Zn2P2O7 [P21/c] was studied in PBEsol, where its electron band mass equals 0.42 m_0.
K3AuSn4 [Pmmn] was studied in PBEsol, where its electron band mass equals 0.31 m_0.
CdI2-type SiS2 was studied in HSE06+D3, where its electron band mass equals 0.38 m_0.
Li2InBS4 [Aem2] was studied in r²SCAN, where its electron band mass equals 0.45 m_0.
BeCuGaSe3 [Cc] (-0.5% biaxial strain in the (001) plane) was studied in GLLB-SC, where its electron band mass equals 0.16 m_0.
Within PBEsol, K4Cu2AsSb [Amm2] (uniaxial ε_[100] = -3%, ε_⊥ = 0) is found to have an electron band mass of 0.37 m_0.
C8H8N2O2 [C2/c] (at p = 1.5 GPa) was studied in OFR2, where its electron band mass equals 1.86 m_0.
Within PBEsol, SrCdYTaO6 [F-43m] (remark: doubtful: two programs disagree under PBEsol) is found to have an electron band mass of 0.79 m_0.
Within r2SCAN+D3(BJ), C6H18N8O6S2 [P-1] ((001) biaxial strain, ε = -1.2%) (remark: doubtful: the cell isn't fully relaxed) is found to have an electron band mass of 2.14 m_0.
WOBr4 [I4] ((001) biaxial strain, ε = -0.75%) was studied in GLLB-SC, where its electron band mass equals 1.10 m_0.
Sr2LuO3F [P4/nmm] was studied in optPBE-vdW, where its electron band mass equals 0.43 m_0.
Within r2SCAN+rVV10, InGaAl3Sb5 [Cm] ((001) biaxial strain, ε = -0.8%) is found to have an electron band mass of 0.17 m_0.
Sr2YBiO2Te3 [Cm] ((001) biaxial strain, ε = -1.2%) was studied in r²SCAN, where its electron band mass equals 0.67 m_0.
Within PBEsol, MgIn2S4 [R-3m] is found to have an electron band mass of 0.18 m_0.
PbZn2O3 [Immm] (at p = 10 GPa) was studied in AM05, where its electron band mass equals 0.90 m_0.
C6H6BIO2 [P-1] (at p = 1 GPa) was studied in rVV10, where its electron band mass equals 1.68 m_0.
Na5H4F [R-3m] ((0001) biaxial strain, ε = -1%) was studied in mBJ, where its electron band mass equals 0.66 m_0.
LiSc2NbO6 [P21/c] was studied in PBEsol, where its electron band mass equals 1.31 m_0.
NiAs-type BaO (at p = 12 GPa) was studied in HSE06, where its electron band mass equals 0.48 m_0. Experiment gives BaO (phase not stated) at ambient pressure an electron mass of 0.59 m_e (600 K, Hall mobility).
B5H9 [I4mm] was studied in LDA, where its electron band mass equals 1.05 m_0.
Within r2SCAN+rVV10, Pb3O4 [Pbam] (under uniaxial strain of +1% in the [100] direction) is found to have an electron band mass of 0.53 m_0.
Within r²SCAN, Cs2PbCl2At2 [I4/mmm] is found to have an electron band mass of 0.34 m_0.
Within optPBE-vdW, Cs2LiInCl6 [Fm-3m] (with the lattice vectors of Cs2LiFeCl6) is found to have an electron band mass of 0.52 m_0.
Within PBEsol, LiIn5S4Se4 [P-42m] is found to have an electron band mass of 0.14 m_0.